First-principles data

Calculations on the recoil ejection of OH from the surface of hydroxylated monoclinic HfO2(-111), with 2.3 terminal OH and 2.3 bridging OH per nm² (kick along the outward normal to the group OH as a whole, which has 1 O-Hf bond to the surface and whose O lies 0.57 Å below the highest atom, 1.31 nm² cell at 0 K) with HSE06 on r²SCAN geometries (remark: not checked against measurements) yield a neutral OH removal energy at frozen geometry of 5.86 eV.